1. La4Sn3 (I-43d): r2SCAN meta-GGA a 9.847 Å
2. RbCdSbCl6 (P312): r2SCAN meta-GGA a 6.898 Å, lattice parameter c 7.173 Å, D_calc 2.991 g/cm3, avg. NN distance r_NN 2.721 Å, average nearest-neighbor distance around Cl (CN = 2) 2.657 Å
3. Sr3IrO6 (R-3), S substituting for O (site 1 of 2), 1 in 24: HSE06 hybrid DFT (remark: not the ground state) a 9.891 Å, lattice parameter c 11.51 Å, mean distance between the dopant and the closest atom 2.313 Å, relative change in volume per atom 2.556 %
4. Ga3AlP3As (Pmm2), In substituting for Ga (site 3 of 3), 1 in 12: r2SCAN meta-GGA a 3.917 Å, b-axis length 3.915 Å, lattice parameter c 11.07 Å, ⟨d_NN⟩ (dopant site, 4-fold coordination) 2.543 Å, relative change in volume per atom 1.504 %
5. Fe5Al2Si (Fmmm), Ga-on-Al substitution (Ga_{Al}), 1 of 8 replaced: GGA-PBEsol a 5.553 Å, b-axis length 5.556 Å, lattice parameter c 11.24 Å, ⟨d_NN⟩ (dopant site, 14-fold coordination) 2.608 Å, relative change in volume per atom 0.138 %
6. MgSc2In (P4/mmm), Hg substituting for In, 1 in 8: r2SCAN meta-GGA a 4.581 Å, lattice parameter c 4.255 Å, ⟨d_NN⟩ (dopant site, 12-fold coordination) 3.142 Å, relative change in volume per atom -0.529 %
7. Al2PAs (C222): r2SCAN meta-GGA a 5.577 Å, b-axis length 16.72 Å, lattice parameter c 5.576 Å
8. Y2VO5 (C2/c), Cr-on-vanadium substitution (Cr_{V}), 1 of 4 replaced: HSE06 hybrid DFT a 15.03 Å, b-axis length 6.841 Å, lattice parameter c 10.32 Å, ⟨d_NN⟩ (dopant site, 4-fold coordination) 1.756 Å, relative change in volume per atom -0.081 %
9. Ta2PdS6 (C2/m), Br-on-S substitution (Br_{S}) (site 2 of 3), 1 of 18 replaced: r2SCAN+D3(BJ) a 12.01 Å, b-axis length 3.284 Å, lattice parameter c 10.09 Å, ⟨d_NN⟩ (dopant site, 3-fold coordination) 2.639 Å, relative change in volume per atom 1.984 %
10. W3MoCrN5 (P3m1): GGA-PBEsol a 2.821 Å, lattice parameter c 13.98 Å
11. Hf3Cu4Si2 (P-62m): r2SCAN meta-GGA a 6.261 Å, lattice parameter c 3.962 Å
12. LiSr2SiO4F (P21/m), Ga substituting for Si, 1 in 4: GGA-PBEsol a 6.593 Å, b-axis length 5.328 Å, lattice parameter c 6.971 Å, ⟨d_NN⟩ (dopant site, 4-fold coordination) 1.829 Å, relative change in volume per atom 1.556 %
13. HfTiNb6 (Cmmm): r2SCAN meta-GGA a 6.623 Å, b-axis length 9.437 Å, lattice parameter c 4.686 Å
14. Mg14ZnSi (P-6m2): r2SCAN meta-GGA a 6.222 Å, lattice parameter c 10.06 Å
15. Cd2HgS2Se (Imm2): r2SCAN meta-GGA a 4.231 Å, b-axis length 4.233 Å, lattice parameter c 17.90 Å
16. RbK2SbBr6 (R3): GGA-PBEsol a 8.068 Å, lattice parameter c 20.76 Å